First-principles data

Calculations on Ti in an interstitial position in B20 RuSi (under the most favourable growth conditions for the dopant, Δμ_Ti = -1.73 eV relative to the elemental phase) with r2SCAN with HSE06 band edges (remark: an unsure finite-size correction; a lower state may be missing; the defect may not keep this charge in a larger cell; not checked against measurements) yield a charge-state +4 formation energy (E_F at the VB maximum) of 6.11 eV and a charge-state +3 formation energy (E_F at the VB maximum) of 5.96 eV.
With transition-state theory with Eckart tunneling on ωB97M-V//ωB97X-D3(BJ), we obtain for the gas-phase ligand exchange Nb((CH3)3CN)(N(CH3)2)3 + BH3 → NbH((CH3)3CN)(N(CH3)2)2 + BH2N(CH3)2 (remark: not checked against measurements; in ωB97M-V at 300 °C it's limited by collisions, so only an upper bound; overstated, as the saddle lies below the reactants; a second search found a slower path, over a saddle) a log10 of the ratio of reaction rate to collision rate at 100 °C in the high-pressure limit of 0.0, a log10 of the ratio of reaction rate to collision rate at 200 °C in the high-pressure limit of 0.0, a log10 of the ratio of reaction rate to collision rate at 300 °C in the high-pressure limit of 0.0 and a log10 of the ratio of reaction rate to collision rate at 400 °C in the high-pressure limit of 0.0.
With HSE06 ΔSCF on r2SCAN geometries, we obtain for H in an interstitial position in α-quartz SiO2 (charge +1, atom: O with 1 H at 1.00 Å and 2 Si at 1.75 to 1.76 Å, 1.0 Å from the defect) (remark: such values missed their lab check) an O 1s binding energy shift with respect to the pristine bulk of 3.85 eV.
With CCSD(T)//ωB97X-D3(BJ), we obtain for the gas-phase DI channel e⁻ + TiCl2Br2 → 2e⁻ + TiCl2Br⁺ + Br (remark: not checked against measurements; some of this molecule's thresholds have a large triples correction) a thermodynamic threshold energy at 0 K of 12.04 eV.
Calculations on a Zn atom (bonded to 6 O; 3.93 Å from the defect) at interstitial H (charge -1; as a hydroxyl; nearest metals Ga at 2.4 Å, Ga at 2.5 Å, Ga at 2.7 Å, In at 2.8 Å and Ga at 2.9 Å) in non-crystalline InGaZnO4 with DFT-r2SCAN (remark: such values missed their lab check; a learned potential made the glass; it may ionize in a larger cell; metals trap two of the electrons, and in HSE06 such forms are almost never as stable as charge +1) yield a ⁶⁷Zn NMR quadrupolar coupling parameter C_Q of 20.2 MHz and an asymmetry parameter η of the electric field gradient tensor of 0.47.
Calculations on the (310) surface of CuAl2 in I4/mcm (outer planes as cut: Cu2/Al/Al/Al at depths of 0.0/0.3/0.4/1.6 Å, axes: 6.0 × 6.0 × 4.9 Å) with optB88-vdW//rev-vdW-DF2 (remark: not checked against measurements) yield a surface formation energy (at mid-range chemical potentials) of 1.50 J/m2.
With DFT (LDA), we obtain for Ti-doped antipolar orthorhombic Pbca ZrO2 with 9.38% of the cation sites occupied by Ti (zero external stress, random alloy modelled by one Zr29Ti3O64 SQS) (remark: not checked against measurements) a shortest lattice parameter of the pseudocubic cell of 4.954 Å, a median of the three pseudocubic lattice parameters of 5.006 Å and a largest pseudocubic lattice parameter of 5.184 Å.
Calculations on the production of OH⁻ plus ZnF by dissociative attachment of a free electron to vapor-phase ZnF(OH) with ωB97M-V//ωB97X-D3(BJ) (remark: not checked against measurements) yield a thermodynamic threshold energy at 0 K of 2.41 eV.
With ωB97M-V//r2SCAN+rVV10, we obtain for the etch step *HfCl2 + *O + HF(g) + H2O(g) → *HfCl2-F + *O-H + H2O(g) (HF splitting its H-F bond over HfCl2 and O, with H2O as the proton's relay) on chlorinated monoclinic HfO2(-111), with 2.3 terminal Cl and 6.9 bridging Cl per nm² (at a site where one Hf atom starts bonded to O at 1.98, O at 2.03, O at 2.06, O at 2.17, O at 2.31, Cl at 2.42, Cl at 2.73 Å, 1.31 nm² cell) (remark: not checked against measurements; a barrierless path may exist; a better way to the gas may need less; a higher saddle may lie on the way; includes the strain of a crowded layer) an overall barrier height with desorption, max(E_j − E_i) for state j after state i of 1.86 eV.
Calculations on a Zn atom (bonded to 4 O; 3.79 Å from the defect) at interstitial H (charge -1; as a hydroxyl; nearest metals Zn at 2.3 Å, Zn at 2.3 Å, In at 2.5 Å, Zn at 2.6 Å and Zn at 2.6 Å) in In-Zn-O in the amorphous phase (In:Zn at. ratio 1:5) with LAK on r2SCAN geometries (remark: such values missed their lab check; a learned potential made the glass; it may ionize in a larger cell; metals trap two of the electrons, and in HSE06 such forms are almost never as stable as charge +1; includes a lasting rearrangement of the glass) yield a ⁶⁷Zn NMR quadrupolar coupling parameter C_Q of 14.1 MHz.
Calculations on gaseous ZnCl2(thf)⁻ (doublet, anion of: dichloro(tetrahydrofuran)zinc) with ωB97X-D3(BJ) yield a charge on the Zn atom from Hirshfeld population analysis (HPA) of 0.06 e, a Hirshfeld partial charge on each chlorine atom of -0.48 e, a Hirshfeld charge on the tetrahydrofuran ligand of -0.12 e, a Hirshfeld spin population on the Zn atom of 0.78, a Hirshfeld spin population ρ_spin of each Cl of 0.08 and a Hirshfeld spin population on the tetrahydrofuran ligand of 0.05.
Calculations on the reconstructed hydroxylated (0001) surface of hexagonal La2O3, carrying OH groups, following adsorption of 0.8 HF per nm² (1.20 nm² surface cell) with r2SCAN+rVV10 (remark: a rebuilt layer, which a real surface needn't reach) yield an average net charge from Bader analysis per added F atom coordinated by 4 La and located over 0.6 Å lower than at least one of them of -0.83 e and a ⟨d(F–La)⟩ for added F with 4-fold La coordination and at least one bonded La more than 0.6 Å above it of 2.570 Å.
With LDA on r2SCAN+rVV10 geometries, we obtain for a free-standing (10-10) film of 12 cation layers cut from α (corundum, R-3c) Al2O3 (indexed on a 4.8 × 4.8 × 13.0 Å cell, with 3 NH3 taken up on each face per 62 Å² cell) (remark: not checked against measurements) a surface formation energy (mean of both faces, relative to the crystal and free NH3 at 0 K) of 1.00 J/m2, a total energy minus the energies of α-phase bulk (corundum, R-3c) and isolated NH3 at 0 K of 160.8 meV per cation and a reaction energy per NH3 taken up by the bare film (negative if exothermic) of -2.040 eV.
With RPBE, we obtain for a single Ru adatom on the hcp Ru (10-11) surface (bulk-terminated, minimum-surface-energy termination) (remark: the same calculation in r2SCAN missed its lab check) a diffusion barrier E_m along [010] of 0.98 eV, an overall activation energy of [010]-direction diffusion (formation and migration combined) of 1.69 eV, an E_m⊥, migration barrier perpendicular to the [010] direction of 0.98 eV and an overall activation energy of diffusion transverse to [010] (formation and migration combined) of 1.69 eV.
With DFT-r2SCAN, we obtain for wurtzite ZnO with 25% Li and 25% Sc on the cation sublattice (zero external stress, random alloy modelled by one Zn24Li12Sc12O48 SQS) (remark: not checked against measurements) a static dielectric constant perpendicular to c at fixed strain of 8.97 and a static k value along c at fixed strain of 15.95.
With r2SCAN+rVV10//rev-vdW-DF2, we obtain for detachment of acac from SiH2 in SiH2OC(CH3)(CHC(CH3)(O))* on Co(0001), with both fragments remaining adsorbed (acac: acetylacetonate) (remark: the same calculation in rev-vdW-DF2 missed its lab check; the saddle has no imaginary mode on a rigid slab; the barrier may be far too high, as the path may not begin at the reactant's lowest pose) an E_TS − E_IS, with the adsorbed reactant as initial state of 0.88 eV.
With r2SCAN+rVV10//rev-vdW-DF2, we obtain for the formation of SiI2* and Me-amd* from SiI2N(C(CH3)(NCH3))(CH3)* on the Si-terminated (011) facet of IrSi (indexed with b < a < c) (Me-amd: N,N'-dimethylacetamidinate) (remark: the same calculation in rev-vdW-DF2 missed its lab check) an E_TS − E_IS, with the adsorbed reactant as initial state of 0.65 eV.
Calculations on the gas-phase reaction SiF3CH3 → CH3F + SiF2 with ωB97M(2)//PBE0-D3(BJ) (remark: not checked against measurements) yield a ΔH_r(T = 298 K) of 395.3 kJ mol⁻¹.
Calculations on the reaction Mo((CH3)3CN)2(N(CH3)2)2* → Mo((CH3)3CN)2(CH3NCH2)(N(CH3)2)* + H* on Mo(110) precovered with 4.6 O per nm² (surface cell area 1.75 nm²) with harmonic transition-state theory on rev-vdW-DF2 (remark: this method missed its lab check on clean surfaces' barriers; may be too fast, as any rise to the separated fragments isn't counted) yield a 200 °C forward rate constant, log10(k/s⁻¹) of 9.4, a 300 °C forward rate constant, log10(k/s⁻¹) of 10.0, a 400 °C forward rate constant, log10(k/s⁻¹) of 10.5 and a log10 of the reactive sticking probability at 300 °C, assuming no blocking by the layer of 0.0.
Calculations on the ruthenium–rhodium neutral-atom pair in isolation (state: lowest found, energy reference: free atoms) with scalar-relativistic Hartree-Fock (remark: not checked against measurements) yield an energy relative to the separated atoms at R = 0.7 Å of 951.4 eV, an energy relative to the separated atoms at R = 0.8 Å of 548.3 eV, an energy relative to the separated atoms at R = 0.9 Å of 320.7 eV, an energy relative to the separated atoms at R = 1 Å of 191.9 eV, an energy relative to the separated atoms at R = 1.1 Å of 116.5 eV and an energy relative to the separated atoms at R = 1.2 Å of 71.27 eV.
Calculations on a single adsorbed niobium atom on bare (0001)-oriented theta-TaN terminated by its tantalum plane with rev-vdW-DF2 yield a shortest interatomic distance to Ta at the top of the lowest hopping barrier of 2.60 Å, an elevation above the unadsorbed surface's outermost atom at the activated state of the easiest hop of 2.07 Å, a Bader charge at the saddle point of the lowest-barrier hop of 0.04 e and an adatom local spin magnetic moment, magnitude, by Hirshfeld analysis at the saddle of the minimum-barrier hop of 1.21 μ_B.
With one-shot HSE06 on r2SCAN+rVV10 orbitals and geometries, we obtain for a polar o-phase (Pca21) Hf0.5Zr0.5O2 (101) film with 8 layers of metal ions and vacuum on both sides (c-axis polarization, alternating hafnium and zirconium planes, uptake of 3 H2O per face, negative face gaining 1 H⁺ from the positive face, both per 37 Å² cell) (remark: not checked against measurements) a surface formation energy (mean of both faces, relative to the crystal and free H2O at 0 K) of -0.04 J/m2, an E − E_ref (ref.: bulk monoclinic P21/c with isolated H2O at 0 K) of 53.7 meV per cation, a bulk energy difference ΔE, parent phase minus monoclinic (P21/c) phase of 66.1 meV per cation and a reaction energy per cell of the bare film taking up H2O (negative when exothermic) of -8.482 eV.
Calculations on interstitial B in amorphous Ta2N (starting positions at the largest voids, after relaxation, mean over sites) with DFT-r2SCAN (remark: not checked against measurements; a learned potential made the glass; the glass settled further at some sites) yield a formation energy with μ_B = E(bulk B) of -0.54 eV.
With scalar-relativistic PBE0, we obtain for an isolated pair of neutral Se and Ag atoms (lowest electronic state found, relative to the separate atoms) (remark: not checked against measurements) an energy relative to the separated atoms at R = 2.2 Å of -1.878 eV.